DFT results

formula & theory & remark & result \\
\hline
SiF₂I₂* → SiFI₂* + F* on Co/Si-terminated CoSi₂(110) & rev-vdW-DF2 & this method missed its lab check; the path may rise further; only an estimate, as no saddle converged & activation energy from the adsorbed reactant 0.05 eV; transition-state energy relative to the gas-phase reactant -0.77 eV \\
the reaction cyclo[CH2CH2CHCHCH]* → CpH* + H* on Al/Ru-terminated RuAl(110) & rev-vdW-DF2 & this method missed its lab check & activation energy from the adsorbed reactant 0.12 eV \\